DFT results

We ran DFT-PBEsol on a cadmium substitutional on aluminum (next to 1 Al and 3 S) in a sheet of Al2SeS (doped with 12.5% cadmium) (remark: doubtful) and found that its work function φ is 6.04 eV.
We ran PBE+D3(BJ) on a neutral bromine monovacancy in trigonal Li2BrI [P3m1, trigonal] (36-atom cell, chemical potentials of the pure elements) (remark: doubtful: it includes the strain energy of another functional's geometry) and found that its formation energy E_f is 4.66 eV.